With SevenNet-0 (machine-learned potential), we obtain for Ti4V2CN (P-3m1) a bulk modulus of 154 GPa.